DFT results

Compound  Space group  System  Functional  Remark  Computed VBM–CBM gap [eV]
Mg3ZnO4  C2/m  at 3 GPa  HSEsol  -  5.2
LuSbTe  I4/mmm  -  HSE06 hybrid DFT  -  0.0
Ga$_3$PAsSb  #156  -  TASK  doubtful: the gap is so narrow that the bands may be crossed or inverted  0.1
TaNb$_4$  #87  -  BEEF-vdW  -  0.0